Computed values

Ra2TeF2 [#139] by r²SCAN+rVV10 -> n(Te 5s) per atom summed over filled states 1.9, VBM-referenced center of mass of the occupied Te 5s partial DOS -9.18 eV, n(Te 5p) per atom summed over filled states 5.4, VBM-referenced center of mass of the occupied Te 5p partial DOS -0.90 eV, n(F 2p) per atom summed over filled states 5.8, VBM-referenced center of mass of the occupied F 2p partial DOS -4.94 eV
C26H16N8O2 [P-1] by r²SCAN+rVV10 -> n(N 2p) per atom summed over filled states 3.5, VBM-referenced center of mass of the occupied N 2p partial DOS -4.73 eV
La4Ni3RuSi4 [P-4m2] by r2SCAN -> n(Ru 4d) per atom summed over filled states 7.4, mean energy of the filled ruthenium 4d states measured from the Fermi level -2.88 eV, n(Si 3p) per atom summed over filled states 2.9, mean energy of the filled silicon 3p states measured from the Fermi level -3.07 eV
Cs2(AsF6)Cl [#166] by r2SCAN -> n(Cl 3p) per atom summed over filled states 5.8, VBM-referenced center of mass of the occupied Cl 3p partial DOS -0.13 eV, n(F 2p) per atom summed over filled states 5.6, VBM-referenced center of mass of the occupied F 2p partial DOS -4.43 eV
C13H19NO3 [#2] by r²SCAN+rVV10 -> n(N 2p) per atom summed over filled states 3.7, VBM-referenced center of mass of the occupied N 2p partial DOS -5.70 eV
K6Be4O(CO3)6 [#148] by r2SCAN -> n(K 3p) per atom summed over filled states 6.0, VBM-referenced center of mass of the occupied K 3p partial DOS -11.34 eV, n(C 2p) per atom summed over filled states 1.4, VBM-referenced center of mass of the occupied C 2p partial DOS -5.55 eV, n(O 2p) per atom summed over filled states 4.8, VBM-referenced center of mass of the occupied O 2p partial DOS -2.79 eV
Rb2GeCl4F2 [C2/m] by r²SCAN+rVV10 -> n(Cl 3p) per atom summed over filled states 5.5, VBM-referenced center of mass of the occupied Cl 3p partial DOS -1.43 eV, n(F 2p) per atom summed over filled states 5.6, VBM-referenced center of mass of the occupied F 2p partial DOS -3.30 eV
TlCdMnBr5 [#15] by r²SCAN+U+rVV10 -> n(Tl 6s) per atom summed over filled states 2.0, VBM-referenced center of mass of the occupied Tl 6s partial DOS -3.22 eV, n(Tl 6p) per atom summed over filled states 0.8, n(Cd 4d) per atom summed over filled states 10, VBM-referenced center of mass of the occupied Cd 4d partial DOS -7.36 eV, n(Mn 3d) per atom summed over filled states 5.2
Zr3GeP [#63] by r2SCAN -> n(P 3p) per atom summed over filled states 3.6, mean energy of the filled phosphorus 3p states measured from the Fermi level -4.05 eV
La2NBr2F [#72] by r2SCAN -> n(Br 4p) per atom summed over filled states 5.4, VBM-referenced center of mass of the occupied Br 4p partial DOS -2.52 eV, n(F 2p) per atom summed over filled states 5.5, VBM-referenced center of mass of the occupied F 2p partial DOS -5.24 eV
Sc2FeSnC [P4/mmm] by r2SCAN -> n(Sn 5p) per atom summed over filled states 3.3, mean energy of the filled tin 5p states measured from the Fermi level -2.76 eV, n(C 2p) per atom summed over filled states 3.6, mean energy of the filled carbon 2p states measured from the Fermi level -3.46 eV
La3IrGa3Sn2 [#189] by r2SCAN -> n(La 5d) per atom summed over filled states 2.2, mean energy of the filled lanthanum 5d states measured from the Fermi level -2.44 eV, n(La 4f) per atom summed over filled states 0.2, mean energy of the filled lanthanum 4f states measured from the Fermi level -1.90 eV, n(Ir 5d) per atom summed over filled states 7.9, mean energy of the filled iridium 5d states measured from the Fermi level -2.86 eV